Simulation summary

Fm-3m Au(100) on Pbam PbZrO3(001)
functional: r²SCAN+rVV10 with HSE06 band edges
remark: this method failed a lab check: a barrier's change between two metals on one substrate
n-SBH: 1.53 eV
p-SBH: 2.00 eV

BaNbO3(110)/GaF3(10-14)
functional: r²SCAN+rVV10 with HSE06 band edges
remark: this method failed a lab check: a barrier's change between two metals on one substrate
n-SBH: 0.286 eV
p-SBH: 7.48 eV

C2/m NbAs2(001) on P63mc GaN(10-10)
functional: r²SCAN+rVV10 with HSE06 band edges
remark: this method failed a lab check: a barrier's change between two metals on one substrate
n-SBH: 1.15 eV
p-SBH: 2.05 eV

P63/mmc Zr(0001) on P63mc AlN(11-20), fit 2
functional: r²SCAN+rVV10 with HSE06 band edges
remark: this method failed a lab check: a barrier's change between two metals on one substrate
n-SBH: 2.24 eV
p-SBH: 3.40 eV

TiSi(110)/BaSnO3(110)
functional: r²SCAN+rVV10 with HSE06 band edges
remark: this method failed a lab check: a barrier's change between two metals on one substrate
n-SBH: -0.443 eV
p-SBH: 3.03 eV

Sn on Si(111)
functional: r²SCAN with HSE06 band edges
n-SBH: 0.683 eV
p-SBH: 0.436 eV
lab value: Sn on Si: Schottky barrier for electrons = 0.58 eV (100 to 200 K, n-type, polycrystalline contact, (111) and (100) faces, C-V)

HfO2(001) (baddeleyite type)–Mo(110) interface
functional: r²SCAN+rVV10 with HSE06 band edges
n-SBH: 1.54 eV

HfO2(210) (polar orthorhombic hafnia type)–V(110) interface
functional: r²SCAN+rVV10 with HSE06 band edges
n-SBH: 1.67 eV